Ta2Si (space group I4/mcm), randomly placed Ta atoms on Si sites, 6.2 per 100 lattice sites, or 19% of the Si sites; r2SCAN on PBEsol geometries (remark: many defects may have changed form on relaxing); N(E_F): 0.63 states/(eV atom)
oxygen vacancy in amorphous In–Ga–Zn–O (In:Ga:Zn = 2:1:1), structure 8, 171 atoms per cell; DD-PBE0 + transition-state theory with r2SCAN prefactors (remark: a learned potential made the glass; not checked against measurements); log10 defect diffusivity (cm²/s), 100 °C, E_F at conduction band minimum, trapping at q = 0: -23.7; log10 defect diffusivity (cm²/s), 200 °C, E_F at conduction band minimum, trapping at q = 0: -19.1; log10 defect diffusivity (cm²/s), 300 °C, E_F at conduction band minimum, trapping at q = 0: -16.1